{"compound": "(110) surface of silicon with every outermost atom terminated by a single hydrogen atom", "system": "etch step (*Si)(*SiH)2SiH + MeOH(g) → (*Si)(*SiH)2Si(OCH3) + H2(g) (MeOH replacing H), simulation cell of 1.25 nm²", "method": "HSE06-D3(BJ)//r2SCAN+rVV10", "remark": "not checked against measurements", "binding energy of the reactant to the surface (negative if bound) [eV]": -0.21, "energy of the separated products relative to the separated reactants [eV]": -0.58, "reaction energy ΔEr (free reactants to adsorbed products, desorption excluded) [eV]": -0.63, "desorption energy of the gas-phase product [eV]": 0.06}
{"compound": "amorphous SiO2 surface with an F coverage of 4.1 nm⁻²", "system": "ligand transfer F* + SiCl2(CH3)2 → Cl* + SiFCl(CH3)2, which hands Cl to a top Si atom (originally bonded to 3 O and 1 F), surface area of 1.45 nm² per cell", "method": "r2SCAN+rVV10", "remark": "not checked against measurements; one patch of a glass that a learned potential made", "initial-state adsorption energy E_ads (negative values indicate binding) [eV]": -0.55, "net reaction energy including product desorption, relative to the separated reactants [eV]": 0.10, "energy of the adsorbed products relative to the separated reactants, before desorption [eV]": -0.18, "E_des of the gaseous product [eV]": 0.28}
{"compound": "Si0.5Ge0.5(100)(2×1) with one H per dimer atom", "system": "etch step (*Si)2(*SiH)GeH + H2O2(g) → (*Si)(*SiH)GeH(OH) + *Si(OH) (H2O2 breaking the Ge-Si back bond), bonded neighbors of one Ge in the initial state: H (1.54 Å), Si (2.40 Å), Si (2.41 Å), Si (2.44 Å), lateral cell area 1.22 nm²", "method": "ωB97M-V//r2SCAN+rVV10", "remark": "not checked against measurements; one random arrangement of the alloy", "initial-state adsorption energy E_ads (negative values indicate binding) [eV]": -0.31, "energy of reaction, separated reactants to product [eV]": -3.56}